compound	space group	functional	average plasma frequency ω_p [eV]
mitrofanovite Pt3Te4	R-3m, no. 166	r²SCAN+rVV10, from the Fermi surface	4.47
Y3Pd9B2	P4/mmm	r²SCAN, from the Fermi surface	3.08
Li2PdH3	R-3m, no. 166	r²SCAN, from the Fermi surface	3.97
KBaPt2P2	P-3m1, no. 164	r²SCAN, from the Fermi surface	5.39
anti-CdI2-type disilver fluoride	-	r²SCAN+rVV10, from the Fermi surface	4.83
CaTl5PbH	P4/nmm, no. 129	r²SCAN+rVV10, from the Fermi surface	4.63
Y3ThC4Cl4	Cm, no. 8	r²SCAN+rVV10, from the Fermi surface	3.57
Nb5Te4	I4/m, no. 87	r²SCAN+rVV10, from the Fermi surface	2.79
Lu3Ru3SiAs2	P-62m, no. 189	r²SCAN, from the Fermi surface	3.71
Sr3Au2Te2	R-3m	r²SCAN, from the Fermi surface	2.51
D022 NbPd3	I4/mmm, no. 139	r²SCAN+rVV10, from the Fermi surface	4.56
V3Fe5H	P4/mmm, no. 123	r²SCAN, from the Fermi surface	3.60
Pr2Pt8B	Amm2, no. 38	r²SCAN+rVV10, from the Fermi surface	3.49
MnPdAs	P-62m, no. 189	r²SCAN, from the Fermi surface	3.37
Lu2Ni2Bi	Cmmm, no. 65	r²SCAN, from the Fermi surface	4.51
Ti2Ga4Te	P4/nmm	r²SCAN+rVV10, from the Fermi surface	3.62
KMo3S6	P-62m, no. 189	r²SCAN+rVV10, from the Fermi surface	2.13
ZrIrGe	Pnma	r²SCAN, from the Fermi surface	2.94